Within PBEsol+SOC, Ge2MnPdSr [F222] is found to have a total magnetic moment per atom of 0.62 μ_B/atom. V3S2Se4 [P-3m1] (on the lattice of Sn3S2Se4) was studied in r²SCAN, where its total magnetic moment per atom equals 0.38 μ_B/atom. Within HSE12, EuLaPo2 [P4/mmm] is found to have a total magnetic moment per atom of 1.76 μ_B/atom. Within PBEsol, C2N3Ti2W3 [P3m1] is found to have a total magnetic moment per atom of 0.02 μ_B/atom. Within r²SCAN+SOC, AuGeMn2 [P4/mmm] is found to have a total magnetic moment per atom of 2.06 μ_B/atom. Within r²SCAN, La2Mn2O3Te2 [I4/mmm] (-1.6% biaxial strain parallel to (100)) is found to have a total magnetic moment per atom of 0.00 μ_B/atom. Within HLE16, AgCuO10S4 [P-1] (same cell size and shape as CuAgSe4O10) is found to have a total magnetic moment per atom of 0.00 μ_B/atom. Within PBEsol, manganese aluminum boride MAB phase [Cmmm] is found to have a total magnetic moment per atom of 0.14 μ_B/atom. CsErS2 [R-3m] (+2.4% biaxial strain parallel to (0001)) was studied in LDA+U, where its total magnetic moment per atom equals 0.75 μ_B/atom. Au3CuF8 [C2/m] was studied in r²SCAN+rVV10, where its total magnetic moment per atom equals 0.00 μ_B/atom. Within r²SCAN50, YCrF6 [R-3] is found to have a total magnetic moment per atom of 0.38 μ_B/atom. Within mBEEF, BaIrO6Si [P312] is found to have a total magnetic moment per atom of 0.29 μ_B/atom. GeCu2O4 [Fddd] (+2% biaxial strain in the (110) plane) was studied in LDA, where its total magnetic moment per atom equals 0.00 μ_B/atom. Co6ZnGaPb4 [P6/mmm] was studied in AM05 (remark: doubtful), where its total magnetic moment per atom equals 0.31 μ_B/atom. F6Li2MoNa [R-3] was studied in PBEsol, where its total magnetic moment per atom equals 0.30 μ_B/atom. MgVBr4 [P2/m] was studied in r²SCAN+D3(BJ)-ATM, where its total magnetic moment per atom equals 0.50 μ_B/atom. Al3Co5 [Im-3m] was studied in PBEsol, where its total magnetic moment per atom equals 0.50 μ_B/atom. HfS3SeV [P3m1] was studied in MS2, where its total magnetic moment per atom equals 0.17 μ_B/atom. FeTa3 [P4/mmm] was studied in LDA, where its total magnetic moment per atom equals 0.08 μ_B/atom. CoO2SSi [Pmc21] (P = 4 GPa) was studied in AM05+U+SOC, where its total magnetic moment per atom equals 0.59 μ_B/atom. Within r²SCAN, Fe2CoIr6 [P-31m] (+4.5% biaxial strain in the (0001) plane, other dimensions held) is found to have a total magnetic moment per atom of 0.93 μ_B/atom. Within r²SCAN, vanadium(III) chloride (VCl3) [R-3c] is found to have a total magnetic moment per atom of 0.50 μ_B/atom. Within LDA, CaI6MgV [P312] (-1% biaxial strain parallel to (0001)) is found to have a total magnetic moment per atom of 0.33 μ_B/atom. NbNiO6V [P1] was studied in r²SCAN, where its total magnetic moment per atom equals 0.22 μ_B/atom. Within optB86b-vdW, In3Pd2TiZr2 [Amm2] is found to have a total magnetic moment per atom of 0.04 μ_B/atom. Fe2MnPd [I4/mmm] was studied in OFR2 (remark: not the ground state), where its total magnetic moment per atom equals 2.29 μ_B/atom. CrMo2Pd6Zn3 [Cmmm] was studied in BLYP (remark: not the ground state), where its total magnetic moment per atom equals 0.28 μ_B/atom. Co2Ir [P-6m2] was studied in optB88-vdW (remark: not the ground state), where its total magnetic moment per atom equals 1.09 μ_B/atom. Mg2Mn2Ti [I4/mmm] was studied in PBEsol (remark: doubtful), where its total magnetic moment per atom equals 0.74 μ_B/atom. MnPbY [P63/mmc] was studied in vdW-DF, where its total magnetic moment per atom equals 1.12 μ_B/atom. Within HSE06, NiV [Pm-3m] (same cell size and shape as MoV) is found to have a total magnetic moment per atom of 1.50 μ_B/atom. ZrVCu [Imma] (on the lattice of ZrVIr) was studied in SCAN (remark: doubtful: the cells may be in different spin or electronic states, so their differences needn't come from the stated change), where its total magnetic moment per atom equals 0.47 μ_B/atom.